Calculated properties

Compound	Symmetry	System	Functional	Remark	Volume [Å³ per atom]
VTi2SiC4	P3m1, trigonal	-1.5% [11-20] uniaxial strain	DFT-PBEsol	-	11.7
MoPt2-type CrNi2	Immm, orthorhombic	-	r2SCAN+rVV10	-	10.5
In2SnBi2	C2/m	+1% biaxial strain in the (100) plane	PET-MAD-S 1.6 (machine-learned potential)	doubtful: it relaxed to a cell whose proportions differ from the given one's by over 8%	29.7
InGaAl2N4 (indium gallium aluminum nitride)	R3m, rhombohedral	-	MS0	-	11.9